First-principles data

Zr3Be4Si2 in P-3m1, trigonal | DFT (r2SCAN) | density 4.76 g/cm³ | energy relative to competing phases 46 meV atom⁻¹ | E_coh per atom 5.20 eV/atom | N(EF) 0.31 per eV per atom
YIrS3 in Cmcm, orthorhombic | DFT (r2SCAN) | density 6.95 g/cm³ | energy relative to competing phases 54 meV atom⁻¹ | E_coh per atom 5.41 eV/atom
CoSbS (cobalt antimony sulfide) in Pca2_1, orthorhombic | r²SCAN+rVV10 | density 7.17 g/cm³ | energy relative to competing phases 27 meV atom⁻¹ | E_coh per atom 4.00 eV/atom; vs experiment: density = 7.02 g/cm³ (willyamite)
SrSn2Se5 in Pbam, orthorhombic | r²SCAN+rVV10 | density 5.33 g/cm³ | energy relative to competing phases 67 meV atom⁻¹ | E_coh per atom 3.66 eV/atom
Bi26ThSe19S3 in R3, rhombohedral | vdW-DF-cx | density 8.31 g/cm³ | energy relative to competing phases 48 meV atom⁻¹ | N(EF) 0.20 per eV per atom
Al36IrB11N48 in P1 | DFT (r2SCAN) | density 3.50 g/cm³ | energy relative to competing phases 245 meV atom⁻¹ | E_coh per atom 5.82 eV/atom
Cs2Ca6Ag2SnSb3 in P4mm | r²SCAN+rVV10 | density 4.34 g/cm³ | energy relative to competing phases 46 meV atom⁻¹ | E_coh per atom 3.18 eV/atom | N(EF) 0.10 per eV per atom
TlTaNb12O33 in Pmmm, orthorhombic | DFT (r2SCAN) | density 4.69 g/cm³ | energy relative to competing phases 27 meV atom⁻¹ | E_coh per atom 6.67 eV/atom
AgIn7V7O28(ClO4) in P1, triclinic | r²SCANh | density 4.60 g/cm³ | energy relative to competing phases 70 meV atom⁻¹
Gd3SiON3H2 in Cmc21 | DFT (r2SCAN) | density 6.85 g/cm³ | energy relative to competing phases 166 meV atom⁻¹ | E_coh per atom 5.43 eV/atom
Ba4Bi3ReO12 in R3c, rhombohedral | DFT (r2SCAN) | density 7.34 g/cm³ | energy relative to competing phases 78 meV atom⁻¹ | E_coh per atom 4.96 eV/atom
Th2CuAu3 in P6/mmm, hexagonal | DFT (r2SCAN) | density 14.03 g/cm³ | energy relative to competing phases 5 meV atom⁻¹ | E_coh per atom 4.99 eV/atom | N(EF) 0.49 per eV per atom
Nb11Co10Au4Hg4Sn11 in Amm2, orthorhombic | r²SCAN+rVV10 | density 10.47 g/cm³ | energy relative to competing phases 58 meV atom⁻¹ | E_coh per atom 4.72 eV/atom | N(EF) 0.18 per eV per atom
ordered HfGe0.5Si0.5 in Pmma, orthorhombic | DFT (r2SCAN) | density 10.88 g/cm³ | energy relative to competing phases 19 meV atom⁻¹ | E_coh per atom 6.08 eV/atom | N(EF) 0.24 per eV per atom
Cu2Al2Te3S in C2, monoclinic | r²SCAN+rVV10 | density 5.04 g/cm³ | energy relative to competing phases 33 meV atom⁻¹ | E_coh per atom 3.79 eV/atom
Mn9Au2Al5 in P4mm, tetragonal | DFT (r2SCAN) | density 7.41 g/cm³ | energy relative to competing phases 97 meV atom⁻¹ | E_coh per atom 3.60 eV/atom | N(EF) 0.48 per eV per atom
Cs2SrTaO4F in Cmcm, orthorhombic | DFT (r2SCAN) | density 5.36 g/cm³ | E_coh per atom 5.56 eV/atom
Nb4Au2TlCN in R3m, rhombohedral | DFT (r2SCAN) | density 11.62 g/cm³ | energy relative to competing phases 100 meV atom⁻¹ | E_coh per atom 5.68 eV/atom | N(EF) 0.35 per eV per atom
Ho2ScRu2Si3 in Amm2, orthorhombic | DFT (r2SCAN) | density 7.56 g/cm³ | energy relative to competing phases 23 meV atom⁻¹ | N(EF) 0.37 per eV per atom
LiBa4B3N6 in Im-3m, cubic | DFT (PBEsol) | density 4.76 g/cm³ | energy relative to competing phases 14 meV atom⁻¹; vs experiment: density = 4.564 g/cm³ (cubic, X-ray density)
AgAl3Sb2Te2 in P-4m2, tetragonal | r²SCAN+rVV10 | density 4.80 g/cm³ | E_coh per atom 3.43 eV/atom
La2SnO in P21/c | DFT (r2SCAN) | density 5.95 g/cm³ | energy relative to competing phases 67 meV atom⁻¹ | E_coh per atom 5.51 eV/atom | N(EF) 0.02 per eV per atom
Hf2Sn4Ta2O13 in P1, triclinic | DFT (r2SCAN) | density 7.56 g/cm³ | E_coh per atom 6.36 eV/atom
Cs2Li2WAs2Se2 in P2/c, monoclinic | DFT (r2SCAN) | density 4.61 g/cm³ | E_coh per atom 3.45 eV/atom